HISS predicts that chalcopyrite ZnSiN2 has a volume per atom of 10.1 Å3/atom.
HSE predicts that Y2NiAg in Amm2, No. 38 has a volume per atom of 22.6 Å3/atom.